DFT results

vdW-DF-cx run on cubic Au₃Ir [Pm3̄m], in the unit cell of IrPd₃ finished: avg. Fermi velocity vF = 4.465 10⁵ m/s